Calculated properties

When a C atom (in C3H11HfO3Si; bonded to 3 H and Si; one of 3 alike) of the adsorbed product of the step Hf-O-H* + SiMe3(NMe2) → Hf-O-SiMe3* + HNMe2 (earlier: HfCl4 binds at O-H and loses Cl as HCl, then H2O replaces the grafted group's Cl with OH, releasing HCl (three times)) on α-cristobalite SiO2(101) surface with 4.9 single silanol groups per nm² (areal coverage of 0.61 per square nanometer) is calculated with PBEsol ΔSCF on r2SCAN+rVV10 geometries (remark: its lab check passed, but had no case like this; the product may have lower forms), the BE(C 1s) relative to E_vac of the surface prior to adsorption (single-line experimental calibration) is 289.71 eV.